Calculated properties

* X2 phase Y$_2$SiO$_5$: DFT (PBEsol) electron effective mass m* 0.54 m_e
* P$_4$S$_9$ (P2$_1$/c), under uniaxial strain of -2% in the [100] direction: HSE06+D3(BJ) (remark: doubtful: the k-points may have missed a band edge, or a crossing of bands) electron effective mass m* 1.22 m_e